rev-vdW-DF2 run on IrF₆* → IrF₅* + F* on Ir(111) precovered with 21.3 B/nm², in-plane cell area 1.03 nm² (remark: this method missed its lab check on clean surfaces' barriers; the surface itself rearranges; the search may have missed a lower arrangement of the layer) finished: transition-state level on the energy profile, with the gas-phase reactant as zero = -4.83 eV